methyl-functionalized amorphous SiO2 (model of SiOCH) with 2.8 Si-CH3/nm² and 1.4 OH/nm², reaction O-H* + Ge2H6 → O-GeH3* + GeH4, at a gas pressure of 10 Pa, in a 1.45 nm² simulation cell | transition-state theory on optB88-vdW//r²SCAN+rVV10 (remark: r2SCAN+rVV10 missed its lab check on sticking probabilities; one patch of a glass that a learned potential made; the slab may have a lower form; with estimated vibrations) | log10 of the net rate per site in s⁻¹, ignoring competing reactions (150 °C): -16.6 | log10 of the net rate per site in s⁻¹, ignoring competing reactions (250 °C): -13.3 | log10 of the net rate per site in s⁻¹, ignoring competing reactions (350 °C): -11.1 | log10 of the net rate per site in s⁻¹, ignoring competing reactions (450 °C): -9.5
OH-terminated amorphous HfO2 (6.7 OH nm⁻²), reaction O-H* + ZrCl4 → O-ZrCl3* + HCl, at a gas pressure of 10 Pa, in a 1.19 nm² simulation cell | transition-state theory on ωB97M-V//r²SCAN+rVV10 (remark: r2SCAN+rVV10 missed its lab check on sticking probabilities; includes a surface proton's move; one patch of a glass that a learned potential made; with estimated vibrations) | log10 of the net rate per site in s⁻¹, ignoring competing reactions (150 °C): 0.2 | log10 of the net rate per site in s⁻¹, ignoring competing reactions (250 °C): 2.6 | log10 of the net rate per site in s⁻¹, ignoring competing reactions (350 °C): 3.9 | log10 of the net rate per site in s⁻¹, ignoring competing reactions (450 °C): 4.1